Computed values

| Formula | Symmetry | Case | Method | Remark | Result |
|---|---|---|---|---|---|
| Fe4CoSb4 | I4/m | - | r2SCAN | - | net magnetic moment μ 1.3 μB per atom |
| rhombohedral cadmium phosphorus triselenide (Cd2P2Se6) | R-3, rhombohedral | - | r²SCAN+rVV10 | - | V/N 25 Å^3/atom |
| orthorhombic Tm2BeO4 | Pnma, orthorhombic | - | r2SCAN | - | bulk modulus B0 132 GPa |
| (-112)-oriented triclinic Tl8Al4Si2Te3Se11 surface | P1, triclinic | - | r²SCAN+rVV10 | - | EA (semi-local DFT) 4.53 eV; ionization potential (semilocal DFT) 5.60 eV |
| Sm3AlO6 | Cmc21 | - | DD-RSH-CAM | 4f levels left out | calculated Eg (DD-RSH-CAM) 7.25 eV |
| orthorhombic Ba2ZnO3 | Imm2, orthorhombic | - | r2SCAN | - | net magnetic moment μ 0.0 μB per atom |
| orthorhombic ThTcGaH2 | Cmcm, orthorhombic | - | r2SCAN | - | V/N 14 Å^3/atom |
| rhombohedral Li2BeNb2O5 | R3m, rhombohedral | - | r2SCAN | - | net magnetic moment μ 0.0 μB per atom |
| trigonal indium(II) selenide (InSe) | P-3m1, trigonal | - | r²SCAN+rVV10 | - | V/N 29 Å^3/atom |
| (101)-oriented tetragonal SnGe2O6 surface | P42/mnm, tetragonal | - | r²SCAN+rVV10 | - | surface energy per unit area 1.2 J/m2 |
| (10-10)-oriented hexagonal Ba3InRu2O9 surface | P63/mmc, hexagonal | - | r2SCAN | - | ionization potential (IP) 4.1 eV |
| (001)-oriented orthorhombic Zr2IrAu3 surface | Amm2, orthorhombic | - | r2SCAN | - | surface energy per unit area 1.8 J/m2 |
| orthorhombic Mg2CdS3 | Fdd2, orthorhombic | - | HSE06 | - | V/N 24 Å^3/atom |
| (11-20)-oriented rhombohedral La2BeGeO6 surface | R-3, rhombohedral | - | r2SCAN | - | surface energy per unit area 1.1 J/m2 |
| orthorhombic AgCr2F7 | Pnma, orthorhombic | - | r2SCAN | - | calculated energy gap 2.4 eV |
| orthorhombic SmPdSn | Pnma, orthorhombic | - | r2SCAN | - | calculated density 9.09 g/cc; density of states at the Fermi level 0.535 per eV per atom |
| (111)-oriented monoclinic Hf4AsN4Te surface | P2/m, monoclinic | - | r2SCAN | - | electron work function 4.8 eV |
| trigonal Ta3V14S32 | P-3m1, trigonal | - | r2SCAN | - | calculated density 4.15 g/cc; ΔE vs. competing phases 24 meV per atom; atomisation energy per atom 4.85 eV/atom |
| (061)-oriented orthorhombic YGe2 surface | Cmcm, orthorhombic | - | r2SCAN | perhaps lowered by a distortion | surface energy per unit area 0.9 J/m2 |
| orthorhombic Al4O2(BO4)(BO3) | Cmc21, orthorhombic | - | r²SCAN+rVV10 | - | calculated density 3.03 g/cc; ΔE vs. competing phases 39 meV per atom; atomisation energy per atom 6.63 eV/atom |
| orthorhombic Mn2AlB | Cmcm, orthorhombic | - | r2SCAN | - | calculated density 5.47 g/cc; ΔE vs. competing phases 96 meV per atom; atomisation energy per atom 4.35 eV/atom; density of states at the Fermi level 0.47 per eV per atom |
| orthorhombic MgGaBr3 | Pnma, orthorhombic | - | HSE06 | - | calculated energy gap 3.5 eV |
| tetragonal yttrium platinum borocarbide (YPt2B2C) | I4/mmm, tetragonal | - | r2SCAN | - | proportion of the equilibrium crystal habit covered by {001} faces 8 % |
| GaSi3C3N | Cm | - | r2SCAN | - | calculated energy gap 1.9 eV |
| trigonal Ta2CdC | P-3m1, trigonal | - | PBEsol | - | V/N 15 Å^3/atom |
| (0001)-oriented trigonal CoNi8Cu6 surface | P-3m1, trigonal | slab: large | RPBE | - | RPBE adsorption energy of H -0.06 eV; RPBE adsorption energy of S -0.79 eV; DFT-RPBE ΔΔE_ads(H − S) 0.73 eV |
| tetragonal zinc tantalate (ZnTa2O6) | P42/mnm, tetragonal | - | r²SCANh | - | net magnetic moment μ 0.0 μB per atom |
| triclinic Cu3MoO4 | P-1, triclinic | - | r²SCAN+U | - | calculated density 5.86 g/cc; ΔE vs. competing phases 62 meV per atom |
| tetragonal LaPd5Cu2 | I4/mmm, tetragonal | - | r2SCAN | - | bulk modulus B0 136 GPa |
| tetragonal Mo2GeB2 | I-4m2, tetragonal | - | r2SCAN | - | bulk modulus B0 211 GPa |
| trigonal Ba5V3O13 | P-3, trigonal | - | r²SCAN+U | - | net magnetic moment μ 0.0 μB per atom |
| Er3Ru2GaGe2 | Cmc21 | - | r2SCAN | - | bulk modulus B0 110 GPa |